Computed values

## gaseous TaCl4(NiPr2), name: tetrachloro(diisopropylamido)tantalum
ωB97M-V//ωB97X-D3(BJ) results
contribution of tantalum 5d atomic orbitals to the molecular orbital holding the excess electron in the relaxed anion: 71 %
contribution of chlorine 3p atomic orbitals to the molecular orbital holding the excess electron in the relaxed anion: 22 %
proportion of the additional electron's orbital in the relaxed negative ion not described by the free atoms' occupied shells: 7 %
RMS radius of the excess-electron orbital in the relaxed anion: 1.7 angstrom